DFT results

## Be2 P3 Sb1 Sn2 (space group C2)
r2SCAN results
lowest optical phonon frequency at Γ (imaginary shown as negative): 89.53 cm-1

## Cu2 Ni1 (space group I4/mmm), -2.4% uniaxial strain along [110]
PBEsol results
lowest optical phonon frequency at Γ (imaginary shown as negative): 153.7 cm-1

## Co1 In2 Ir3 Zr2 (space group C222), +3% biaxial strain in the (010) plane
r2SCAN results
lowest optical phonon frequency at Γ (imaginary shown as negative): 55.51 cm-1

## As1 Au1 Sr2 (space group Fm$\bar{3}$m), on the lattice of Ca2AuAs
optB88-vdW results
lowest optical phonon frequency at Γ (imaginary shown as negative): 93.45 cm-1